Simulation summary

crystal	space group	theory	splitting of the top two valence bands [eV]
LaAu3F12	R-3c, rhombohedral	DFT-r2SCAN	0.00